According to HISS, a single Cl-for-O substitution in an amorphous InGaZnO4 model obtained by cooling at 3 K ps⁻¹ (remark: a learned potential made the glass; not checked against measurements; some of its traps are shallow in r2SCAN, and may ionise in a larger cell) has a σ[ε(+1/-1)], site-to-site of 0.12 eV.